DFT results

crystal & space group & functional & me* [m₀] \\
\hline
NaTl₂MnCl₆ & I4/m & r2SCAN+U+rVV10 & 4.30 \\
Rb2AgI3 & Pnma & r2SCAN+rVV10 & 0.34 \\
CsRbCa₂Bi₂ & P4mm & r2SCAN+rVV10 & 0.20 \\
Ca₂Si₅N₈ & Cc & DFT (r2SCAN) & 0.60 \\